DFT results

Formula, Space group, Theory, Result
C10H13Cl2N3O4, "P-1, no. 2", r²SCAN+rVV10, volume per atom 9.6 A^3/atom
intermetallic Nb2Ir2InBi, "I-42d, no. 122", DFT (r2SCAN), elastic modulus c11 259 GPa; elastic modulus c12 130 GPa; elastic modulus c13 129 GPa; elastic modulus c33 254 GPa; elastic modulus c44 63.5 GPa; elastic modulus c66 65.1 GPa
CrON, "C2/m, no. 12", DFT (r2SCAN), elastic modulus c46 -5.1 GPa
palladium plutonium sulfide (PdPuS2), "P21/c, no. 14", DFT (r2SCAN), magnitude of the Pd spin magnetic moment with spin-orbit coupling 0.13 μB; magnitude of the Pu spin magnetic moment with spin-orbit coupling 4.27 μB
intermetallic TaRuBe, "P-62m, no. 189", DFT (r2SCAN), volume-specific absorption cross-section σ_abs/V of a small sphere in H₂O (400–700 nm) 7.4 μm²/μm³; volume-specific absorption cross-section σ_abs/V of a small sphere in H₂O (700–1350 nm) 1.7 μm²/μm³
CeGeI6, "C2/m, no. 12", r²SCAN+rVV10, main component Vzz of the EFG tensor at Ge 3.93 ×10²¹ V/m²; germanium electric field gradient (EFG) asymmetry parameter 0.42; unsigned quadrupole coupling constant (QCC) of Ge 18.6 MHz; maximum germanium nuclear quadrupole resonance (NQR) frequency 3.06 MHz
intermetallic LaY2Pt, "Cmcm, no. 63", DFT (r2SCAN), total spin magnetic moment with spin-orbit coupling 1.05 μB per formula unit
K2SnF4, Fdd2, DFT (r2SCAN), a-axis electron effective mass 1.1 m₀; electron m* (∥ c) 1.3 m₀; electron effective mass along [010] 1.4 m₀
Fr2TlCrF6, Fm-3m, hybrid DFT (HSE06), computed Eg 5.51 eV
Sr8AsN4, "C2/m, no. 12", r²SCAN+rVV10, ⟨V_Bader⟩(Sr) 25.7 Å³; ⟨V_Bader⟩(As) 69.8 Å³; ⟨V_Bader⟩(N) 23.8 Å³
chromium tin selenide (Cr4SnSe8), "F-43m, no. 216", DFT (r2SCAN), mean Cr spin moment together with the spin it induces in its surroundings 2.97 μB
cesium mercury neptunium chloride (CsHg2Np3Cl12), "C2/m, no. 12", r²SCAN+U, centre of gravity of the occupied Np 5f states with respect to the Fermi energy -1.42 eV; chlorine 3p occupation number per atom 5.4; centre of gravity of the occupied Cl 3p states with respect to the Fermi energy -3.25 eV
silver scandium tin selenide (Ag2ScSn3Se6), "C2/m, no. 12", DFT (r2SCAN), unscreened intraband plasma energy 2.35 eV; smallest principal Drude plasma energy ħω_p 2.11 eV; energy of the lowest plasmon mode 15.80 eV; solar absorptance at zero transmittance 61 %; T_lum (film thickness 10 nm) 30 %; hyperbolic window width 0.00 eV
intermetallic Hf3Zr3Al2, "R32, no. 155", DFT (r2SCAN), Js 0.030 T; spin polarization at the Fermi level 19 %
RbAgHfF6, P-31c, DFT (r2SCAN), ⟨V_Bader⟩(Rb) 28.0 Å³; ⟨V_Bader⟩(Ag) 21.7 Å³; ⟨V_Bader⟩(Hf) 9.8 Å³; ⟨V_Bader⟩(F) 17.6 Å³
RnF4, "P21/c, no. 14", r²SCAN+rVV10, ⟨V_Bader⟩(Rn) 20.5 Å³; ⟨V_Bader⟩(F) 14.9 Å³
calcium magnesium aluminum germanide (Ca3MgAl3Ge2), "P-62m, no. 189", DFT (r2SCAN), volume per atom 22.1 A^3/atom
barium plutonium chloride (BaPuCl5), "C2/c, no. 15", r²SCAN+U, Js 0.22 T
intermetallic Ca2Ir2Al, "Immm, no. 71", DFT (r2SCAN), hyperbolic window width 0.00 eV; mean imaginary dielectric constant ε₂ due to interband transitions at wavelengths of 800 to 2500 nm 19
cesium plutonium fluoride (Cs3PuF7), "Cm, no. 8", r²SCAN+U, energy above the convex hull 14 meV/atom; calculated density 4.95 g/cm³
intermetallic BaSn2, "I41/amd, no. 141", DFT (r2SCAN), barium 5p occupation number per atom 6.0; centre of gravity of the occupied Ba 5p states with respect to the Fermi energy -14.08 eV; tin 5s occupation number per atom 1.5; centre of gravity of the occupied Sn 5s states with respect to the Fermi energy -7.41 eV; tin 5p occupation number per atom 3.1; centre of gravity of the occupied Sn 5p states with respect to the Fermi energy -2.47 eV
K2ThGe2O6, "C2/m, no. 12", DFT (r2SCAN), unsigned quadrupole coupling constant (QCC) of Th 627 MHz; maximum thorium nuclear quadrupole resonance (NQR) frequency 179 MHz; main component Vzz of the EFG tensor at Ge -3.52 ×10²¹ V/m²; germanium electric field gradient (EFG) asymmetry parameter 0.23; unsigned quadrupole coupling constant (QCC) of Ge 16.7 MHz; maximum germanium nuclear quadrupole resonance (NQR) frequency 2.77 MHz
Ta3VC2As2, "P3m1, no. 156", DFT (r2SCAN), modulus of rigidity (G) 135 GPa; Young's modulus 338 GPa; Poisson's ratio ν 0.25; calculated density 11.7 g/cm³; bulk modulus (K) 223 GPa; elastic anisotropy (universal index) 0.30
PdTe2O5, "C2/c, no. 15", r²SCAN+rVV10, computed Eg 1.05 eV